{"formula": "Sr2Au6GaSi (strontium gold gallium silicide)", "sg": "R-3m", "xc": "r2SCAN", "quadrupole coupling size (Ga) [MHz]": 21.8, "highest NQR line (Ga) [MHz]": 10.9, "field gradient Vzz (Si) [×10²¹ V/m²]": 2.14, "field gradient's asymmetry (Si)": 0.00}
{"formula": "Pd2Pt5B2 (palladium platinum boride)", "sg": "P-1", "xc": "r2SCAN", "quadrupole coupling size (B) [MHz]": 0.879, "highest NQR line (B) [MHz]": 0.470}
{"formula": "intermetallic Hf3CoNi2Al3", "sg": "P-62m", "xc": "r2SCAN", "quadrupole coupling size (Co) [MHz]": 20.3, "highest NQR line (Co) [MHz]": 4.34, "field gradient Vzz (Ni) [×10²¹ V/m²]": 5.87, "field gradient's asymmetry (Ni)": 0.00, "quadrupole coupling size (Ni) [MHz]": 23.0, "highest NQR line (Ni) [MHz]": 11.5}
{"formula": "Ba8NiCu2", "sg": "C2/m", "xc": "r2SCAN+rVV10", "quadrupole coupling size (Cu) [MHz]": 16.7, "highest NQR line (Cu) [MHz]": 8.70}